[r²SCAN+rVV10] melt-quenched amorphous TiNbBiOx (Ti:Nb:Bi = 69:19:12) (remark: a learned potential made the glass): volumetric mass density = 4.828 g/cm3, Young modulus = 107 GPa, mean coordination of the cations = 5.75, average nearest-neighbor bond length = 2.009 Å, energy of formation ΔEf = -3.01 eV per atom
[r²SCAN+rVV10] melt-quenched amorphous titanium bismuth oxide (Bi/(Ti+Bi) = 0.17) (remark: a learned potential made the glass): volumetric mass density = 5.034 g/cm3, Young modulus = 105 GPa, mean coordination of the cations = 5.78, average nearest-neighbor bond length = 2.022 Å, energy of formation ΔEf = -3.02 eV per atom
[r²SCAN+rVV10] melt-quenched amorphous tantalum barium oxide (Ba/(Ta+Ba) = 0.14) (remark: a learned potential made the glass): volumetric mass density = 7.449 g/cm3, Young modulus = 92.1 GPa, mean coordination of the cations = 6.08, average nearest-neighbor bond length = 2.123 Å, energy of formation ΔEf = -3.10 eV per atom
[r²SCAN+rVV10] melt-quenched amorphous Ge–As–Sb–Te (29 at.% Ge, 22 at.% As, 19 at.% Sb and 30 at.% Te) (remark: a learned potential made the glass): volumetric mass density = 5.538 g/cm3, Young modulus = 31.1 GPa, mean coordination number ⟨r⟩ = 3.07, average nearest-neighbor bond length = 2.657 Å, energy of formation ΔEf = 0.0804 eV per atom
[r²SCAN] melt-quenched amorphous Si-Y-Mg-O-N (cation ratio Si:Y:Mg = 57:30:13, N/(N+O) = 0.55) (remark: a learned potential made the glass): zero-frequency dielectric constant = 12.7
[r²SCAN] amorphous Co58Fe26Nb10Ta6 (remark: a learned potential made the glass): volumetric mass density = 9.296 g/cm3, mean coordination number ⟨r⟩ = 12.6, average nearest-neighbor bond length = 2.601 Å, energy of formation ΔEf = 0.0649 eV per atom
[r²SCAN+rVV10] melt-quenched amorphous Si-Al-O-N (cation ratio Si:Al = 54:46, N/(N+O) = 0.45) (remark: a learned potential made the glass): volumetric mass density = 2.950 g/cm3, Young modulus = 170 GPa, mean coordination of the cations = 4.12, average nearest-neighbor bond length = 1.762 Å, energy of formation ΔEf = -2.15 eV per atom
[r²SCAN+rVV10] melt-quenched amorphous Si-Y-Al-O-N (cation ratio Si:Y:Al = 50:30:20, N/(N+O) = 0.5) (remark: a learned potential made the glass): volumetric mass density = 3.752 g/cm3, Young modulus = 148 GPa, mean coordination of the cations = 4.78, average nearest-neighbor bond length = 1.995 Å, energy of formation ΔEf = -2.30 eV per atom
[r²SCAN with HSE06's shift] amorphous In73Zn21Sn6 oxide (remark: a learned potential made the glass): refractive index n at λ = 633 nm = 2.154
[r²SCAN] melt-quenched amorphous LaZrHfOx (La:Zr:Hf = 75:20:5) (remark: a learned potential made the glass): zero-frequency dielectric constant = 27.1
[r²SCAN with HSE06's shift] melt-quenched amorphous GeAsTe (atomic ratio Ge:As:Te = 20:50:30) (remark: a learned potential made the glass; this method failed a lab check: Tauc gap, between like materials): theoretical Tauc band gap = 0.631 eV
[r²SCAN+rVV10] melt-quenched amorphous Si-Al-O-N (cation ratio Si:Al = 70:30, N/(N+O) = 0.2) (remark: a learned potential made the glass): volumetric mass density = 2.547 g/cm3, Young modulus = 100 GPa, mean coordination of the cations = 4.01, average nearest-neighbor bond length = 1.695 Å, energy of formation ΔEf = -2.56 eV per atom
[r²SCAN with HSE06's shift] melt-quenched amorphous GeTeS (atomic ratio Ge:Te:S = 30:50:20) (remark: a learned potential made the glass): refractive index n at λ = 1550 nm = 3.598
[r²SCAN with HSE06's shift] melt-quenched amorphous Ge–Si–Sb–Te (13 at.% Ge, 20 at.% Si, 37 at.% Sb and 30 at.% Te) (remark: a learned potential made the glass; this method failed a lab check: Tauc gap, between like materials): theoretical Tauc band gap = 0.460 eV
[r²SCAN] a-Fe–Co–B (71 at.% Fe, 15 at.% Co and 14 at.% B) (remark: a learned potential made the glass): volumetric mass density = 7.598 g/cm3, mean coordination number ⟨r⟩ = 12.3, average nearest-neighbor bond length = 2.495 Å, energy of formation ΔEf = 0.0489 eV per atom
[r²SCAN+rVV10] melt-quenched amorphous Si-Y-Al-O-N (cation ratio Si:Y:Al = 57:30:13, N/(N+O) = 0.2) (remark: a learned potential made the glass): volumetric mass density = 3.460 g/cm3, Young modulus = 108 GPa, mean coordination of the cations = 4.73, average nearest-neighbor bond length = 1.942 Å, energy of formation ΔEf = -2.86 eV per atom
[r²SCAN+rVV10] melt-quenched amorphous Si-Al-O-N (cation ratio Si:Al = 70:30, N/(N+O) = 0.35) (remark: a learned potential made the glass): volumetric mass density = 2.816 g/cm3, Young modulus = 147 GPa, mean coordination of the cations = 4.07, average nearest-neighbor bond length = 1.722 Å, energy of formation ΔEf = -2.27 eV per atom
[r²SCAN with HSE06's shift] melt-quenched amorphous Ge–Si–Se (50 at.% Ge, 11 at.% Si and 39 at.% Se) (remark: a learned potential made the glass; this method failed a lab check: Tauc gap, between like materials): theoretical Tauc band gap = 0.888 eV
[r²SCAN] melt-quenched amorphous Ge–Te–Se–S (30 at.% Ge, 20 at.% Te, 18 at.% Se and 32 at.% S) (remark: a learned potential made the glass): zero-frequency dielectric constant = 10.5
[r²SCAN] amorphous Si93P7 oxide (remark: a learned potential made the glass): zero-frequency dielectric constant = 3.94
[r²SCAN+rVV10] melt-quenched amorphous SiCN (atomic ratio Si:C:N = 25:65:10, 3.019 g/cm3) (remark: a learned potential made the glass): Young modulus = 343 GPa, mean coordination number ⟨r⟩ = 3.59, average nearest-neighbor bond length = 1.681 Å, energy of formation ΔEf = 0.288 eV per atom, hydrostatic pressure P = 8.2 GPa
[r²SCAN] amorphous W58B27Fe15 (remark: a learned potential made the glass): volumetric mass density = 15.41 g/cm3, mean coordination number ⟨r⟩ = 11.8, average nearest-neighbor bond length = 2.627 Å, energy of formation ΔEf = 0.120 eV per atom
[r²SCAN+rVV10] melt-quenched amorphous Ge–Sb–Se (5 at.% Ge, 27 at.% Sb and 68 at.% Se) (remark: a learned potential made the glass): volumetric mass density = 4.953 g/cm3, Young modulus = 19.2 GPa, average nearest-neighbor bond length = 2.569 Å, energy of formation ΔEf = -0.137 eV per atom
[r²SCAN+rVV10] melt-quenched amorphous TaSiOx (Ta:Si = 74:26) (remark: a learned potential made the glass): volumetric mass density = 5.867 g/cm3, Young modulus = 73.1 GPa, mean coordination of the cations = 5.01, average nearest-neighbor bond length = 1.872 Å, energy of formation ΔEf = -2.98 eV per atom